Computed values

crystal; space group; system; functional; volume per atom [Å3/atom]
MoPt; Pmma, no. 51; under biaxial strain of -1.6% in the (010) plane; AM05; 14.5